{"compound": "α-Al₂O₃", "space_group": "R3̄c", "system": "Ruᵢ, charge +2, atom: Ru with 6 O at 2.05 Å and 2 Al at 2.27 Å, part of the defect", "method": "r2SCAN ΔSCF", "remark": "such values missed their lab check, which had only other elements", "Ru 3d BE shift referenced to the ruthenium-on-aluminum defect with charge -1 [eV]": 2.60, "Ru 3d initial-state CLS vs. Ru_Al (q = -1) [eV]": 2.79, "Ru 3d XPS shift due to final-state effects (referenced to ruthenium substituting for aluminum in the -1 charge state) [eV]": -0.19}